Simulation summary

compound	symmetry	system	measured	functional	remark	result
SrCuSeF	P4/nmm	-	-	PBEsol+D3(BJ)	-	onset of strong absorption (10 per μm) 2.689 eV; reflectance at 589 nm 24.75 %; refractive index at 589 nm 2.966; extinction coefficient at 589 nm 0.190; refractive index at 193 nm 3.030; extinction coefficient at 193 nm 1.565
LiCa$_2$AgCl$_6$	R3	at a pressure of 2 GPa	-	N12	-	onset of strong absorption (10 per μm) 5.306 eV; reflectance at 589 nm 9.176 %; refractive index at 589 nm 1.869; extinction coefficient at 589 nm 0.000; refractive index at 193 nm 2.509; extinction coefficient at 193 nm 0.523
Cu$_2$SiSe$_3$	Cc	-	-	r²SCAN	-	onset of strong absorption (10 per μm) 1.526 eV; reflectance at 589 nm 30.92 %; refractive index at 589 nm 3.298; extinction coefficient at 589 nm 0.790; refractive index at 193 nm 2.448; extinction coefficient at 193 nm 1.782
K$_2$Sn$_2$O$_5$	C2/m	-	-	GGA-PBEsol	-	onset of strong absorption (10 per μm) 2.881 eV; reflectance at 589 nm 12.63 %; refractive index at 589 nm 2.093; extinction coefficient at 589 nm 0.126; refractive index at 193 nm 1.878; extinction coefficient at 193 nm 0.541
lutetium chloride	Pmmn	-	-	r2SCAN+D3(BJ)	-	onset of strong absorption (10 per μm) 4.874 eV; reflectance at 589 nm 9.658 %; refractive index at 589 nm 1.902; extinction coefficient at 589 nm 0.000; refractive index at 193 nm 2.549; extinction coefficient at 193 nm 0.670
In$_2$GeF$_4$	I4/mmm	-	-	rev-vdW-DF2	-	onset of strong absorption (10 per μm) 2.128 eV; reflectance at 589 nm 33.31 %; refractive index at 589 nm 3.679; extinction coefficient at 589 nm 0.419; refractive index at 193 nm 1.602; extinction coefficient at 193 nm 1.455
La3Cu3Sb4	I-43d	at 2 GPa	-	GGA-PBEsol	-	onset of strong absorption (10 per μm) 1.108 eV; reflectance at 589 nm 54.49 %; refractive index at 589 nm 4.589; extinction coefficient at 589 nm 3.016; refractive index at 193 nm 1.236; extinction coefficient at 193 nm 2.213
HfSn$_4$S$_4$Se$_6$	P3m1	(0001) in-plane biaxial strain of +1%	-	HSE06+D3(BJ)	-	onset of strong absorption (10 per μm) 2.449 eV; reflectance at 589 nm 29.55 %; refractive index at 589 nm 3.376; extinction coefficient at 589 nm 0.142; refractive index at 193 nm 2.543; extinction coefficient at 193 nm 2.315
Cd8S6TeSe	Pm	-	-	HSE06	-	onset of strong absorption (10 per μm) 3.420 eV; reflectance at 589 nm 19.69 %; refractive index at 589 nm 2.594; extinction coefficient at 589 nm 0.059; refractive index at 193 nm 2.396; extinction coefficient at 193 nm 1.554
Al4SiO4	Cmc21	-	-	r²SCAN	-	onset of strong absorption (10 per μm) 4.049 eV; reflectance at 589 nm 12.89 %; refractive index at 589 nm 2.120; extinction coefficient at 589 nm 0.000; refractive index at 193 nm 1.523; extinction coefficient at 193 nm 1.594
CaZnCdSeO$_6$	R3	same cell size and shape as CaZnCdTeO$_6$	-	B3PW91	doubtful: a control may not isolate what it is meant to, or may not be quite as described	onset of strong absorption (10 per μm) 4.373 eV
Ca$_2$CdZnSe$_4$	Amm2	-	-	HSE06	-	onset of strong absorption (10 per μm) 3.670 eV; reflectance at 589 nm 16.15 %; refractive index at 589 nm 2.344; extinction coefficient at 589 nm 0.000; refractive index at 193 nm 1.782; extinction coefficient at 193 nm 1.573
β-GaSe	P63/mmc	+1% uniaxial strain along [0001], other dimensions held	unstrained GaSe (phase not stated): refractive index 3 (at 514 nm, coarsely rounded value)	HSE06+D3	-	onset of strong absorption (10 per μm) 3.636 eV; reflectance at 589 nm 21.61 %; refractive index at 589 nm 2.738; extinction coefficient at 589 nm 0.012; refractive index at 193 nm 2.028; extinction coefficient at 193 nm 2.086
calcium oxide	P6$_3$/mmc	-	CaO (NaCl type, Fm-3m): refractive index 1.84 (average over various wavelengths)	GGA-PBEsol	-	onset of strong absorption (10 per μm) 4.028 eV; reflectance at 589 nm 12.50 %; refractive index at 589 nm 2.094; extinction coefficient at 589 nm 0.000; refractive index at 193 nm 2.149; extinction coefficient at 193 nm 1.095
AgCuBi2O2S2	P-4m2	-	-	r2SCAN+D3(BJ)	-	onset of strong absorption (10 per μm) 2.026 eV; reflectance at 589 nm 35.13 %; refractive index at 589 nm 3.806; extinction coefficient at 589 nm 0.608; refractive index at 193 nm 2.172; extinction coefficient at 193 nm 2.086
YLuH$_2$O$_2$S$_2$	Pm	(001)-plane biaxial strain: +2.4%, cell clamped out of plane	-	HSE06	-	onset of strong absorption (10 per μm) 4.716 eV; reflectance at 589 nm 13.51 %; refractive index at 589 nm 2.162; extinction coefficient at 589 nm 0.000; refractive index at 193 nm 2.484; extinction coefficient at 193 nm 1.515
BaAgAlF$_6$	P312	at a pressure of 6 GPa	-	HSE06	-	onset of strong absorption (10 per μm) 8.582 eV; reflectance at 589 nm 3.566 %; refractive index at 589 nm 1.466; extinction coefficient at 589 nm 0.000; refractive index at 193 nm 1.568; extinction coefficient at 193 nm 0.012
Ga$_2$AlN$_2$P	Imm2	(010) in-plane biaxial strain of +1%	-	HSE06	-	onset of strong absorption (10 per μm) 3.780 eV; reflectance at 589 nm 20.66 %; refractive index at 589 nm 2.667; extinction coefficient at 589 nm 0.022; refractive index at 193 nm 2.843; extinction coefficient at 193 nm 1.845
Cs$_2$AlGaC$_4$O$_{12}$	P$\bar{1}$	[100] axis strained uniaxially by +2%	-	r²SCAN	-	onset of strong absorption (10 per μm) 5.880 eV; reflectance at 589 nm 6.388 %; refractive index at 589 nm 1.677; extinction coefficient at 589 nm 0.000; refractive index at 193 nm 1.990; extinction coefficient at 193 nm 0.287
germane	I$\bar{4}$3m	-	-	LDA	-	onset of strong absorption (10 per μm) 5.563 eV; reflectance at 589 nm 10.46 %; refractive index at 589 nm 1.956; extinction coefficient at 589 nm 0.000; refractive index at 193 nm 2.262; extinction coefficient at 193 nm 1.812
YLuN$_2$	P$\bar{3}$m1	-	-	HSE06	-	onset of strong absorption (10 per μm) 1.794 eV; reflectance at 589 nm 29.37 %; refractive index at 589 nm 2.987; refractive index at 193 nm 2.459; extinction coefficient at 193 nm 0.946
Na$_4$Y$_2$ScInS$_8$	C2/m	(100) in-plane biaxial strain of +1%	-	r²SCAN	-	onset of strong absorption (10 per μm) 3.023 eV; reflectance at 589 nm 19.12 %; refractive index at 589 nm 2.552; extinction coefficient at 589 nm 0.064; refractive index at 193 nm 2.340; extinction coefficient at 193 nm 1.623
andalusite (Al$_2$SiO$_5$)	-	at a pressure of 4 GPa	Al2SiO5 (andalusite, Pnnm) at ambient pressure: refractive index 1.64 (at 589 nm, single value)	r²SCAN	-	onset of strong absorption (10 per μm) 8.128 eV; reflectance at 589 nm 5.673 %; refractive index at 589 nm 1.625; extinction coefficient at 589 nm 0.000; refractive index at 193 nm 1.801; extinction coefficient at 193 nm 0.028
trirutile Ta$_2$VO$_6$	-	(001)-plane biaxial strain: +3%, cell clamped out of plane	-	EV93	not the ground state	onset of strong absorption (10 per μm) 1.250 eV; reflectance at 589 nm 14.77 %; refractive index at 589 nm 2.095; extinction coefficient at 589 nm 0.502; refractive index at 193 nm 1.952; extinction coefficient at 193 nm 1.399